First-principles data

PET-OMat-S (machine-learned potential) run on tetragonal CaNiSiGe₂ (I4mm) finished: E_form = -0.4 eV per atom
MACE-MPA-0+D3(BJ) (machine-learned potential) run on orthorhombic magnesium orthogermanate (Cmc2₁) finished: E_form = -2.5 eV per atom
HSE run on cubic RuSi₂ (Fm3̄m) finished: E_form = -0.3 eV per atom; vs experiment: RuSi2 (phase not stated): formation enthalpy = -16 kcal/mol (298 K)
r²SCAN run on hexagonal Sc₄SnN₂Se (P6̄m2) finished: E_form = -1.7 eV per atom
WC run on rhombohedral NaF₃ (R3̄m) finished: E_form = -1.3 eV per atom
vdW-DF-cx run on tetragonal Ca₂IrZnC (P4/mmm) finished: E_form = -0.3 eV per atom
r²SCAN run on monoclinic Na₂MgSnTe₄ (P2/m) finished: E_form = -0.7 eV per atom
GGA-PBEsol run on orthorhombic NaAgTe (Cmme) finished: E_form = -0.4 eV per atom
r²SCAN+rVV10 run on tetragonal Ti₄Ni₄In₂BiSb (I4̄) finished: E_form = -0.5 eV per atom
HSE run on Hf2SnN MAX phase (P63/mmc) finished: E_form = -1.0 eV per atom
PET-OMat-S (machine-learned potential) run on hexagonal AlZr₃ (P6̄m2) finished: E_form = -0.1 eV per atom
MACE-MPA-0 (machine-learned potential) run on CsRb3O4 (C2) finished: E_form = -1.1 eV per atom
PBEsol+SOC run on cubic AuAg (Fd3̄m) (remark: doubtful: it includes the strain energy of another functional's geometry) finished: E_form = 0.0 eV per atom; vs experiment: Ag0.5Au0.5 (alloy, Fm-3m): formation enthalpy = -0.95 kcal/mol (solid solution)
r²SCAN run on In4AlPSb4 (R3m) finished: E_form = -0.2 eV per atom
r²SCAN+rVV10 run on trigonal Ge₆SSeTe₄ (P3m1) finished: E_form = -0.1 eV per atom
GGA-PBEsol run on monoclinic La₂Ag₃Ga (Cm) finished: E_form = -0.4 eV per atom
GGA-PBEsol run on rhombohedral RbIF₆ (R3̄m) finished: E_form = -2.0 eV per atom
rVV10 run on rhombohedral Pb₃Sb₂S₄Te₂ (R3̄m) finished: E_form = -0.5 eV per atom
GGA-PBEsol run on rhombohedral GaAl₂B₂N₅ (R3m) finished: E_form = -0.9 eV per atom
PET-OMAD-S (machine-learned potential) run on tetragonal MgSc₂Sn (P4/mmm) finished: E_form = -0.5 eV per atom
r²SCAN run on rhombohedral NiSc₂SiO₆ (R3̄) finished: E_form = -2.9 eV per atom
vdW-DF-C09 run on rhombohedral yttrium orthoferrite (R3̄c) (remark: doubtful: it includes the strain energy of another functional's geometry) finished: E_form = -2.6 eV per atom
DFT-LDA run on tetragonal barium disulfide (I4/mcm) finished: E_form = -1.7 eV per atom
r²SCAN run on orthorhombic Zn₃SSeTe (Imm2) finished: E_form = -0.8 eV per atom